We ran rev-vdW-DF2//r²SCAN+rVV10 on SiCl$_4$ on the (101) face of low-cristobalite SiO$_2$ bearing 4.9 single silanol groups per nm² (adsorbed without dissociation, 0.61/nm²) (remark: the same calculation in r2SCAN+rVV10 missed its lab check) and found that its E$_{ads}$ (negative for stable adsorption) is -0.35 eV.

When Ti(OiPr)4 adsorbed on Ru(0001), with a quarter layer of O in hcp hollows (2×2) (adsorbed without dissociation, 0.57/nm²) is calculated with r²SCAN+rVV10 (remark: not checked against measurements), the E$_{ads}$ (negative for stable adsorption) is -2.71 eV.

When TMA adsorbed on H-terminated Si(111) with one H per outermost Si atom (adsorbed without dissociation, 0.87/nm²) is calculated with ωB97M-V//r²SCAN+rVV10 (remark: not checked against measurements; counts from the monomer, though the vapour can be largely dimers), the E$_{ads}$ (negative for stable adsorption) is -0.45 eV.

When NH$_3$ on Si-H- and NH-terminated β-Si$_3$N$_4$(0001) (6.0 and 6.0 per nm², respectively) (adsorbed without dissociation, 0.67/nm²) is calculated with RPA+rSE@PBEsol//r²SCAN+rVV10 (remark: not checked against measurements), the E$_{ads}$ (negative for stable adsorption) is -0.33 eV.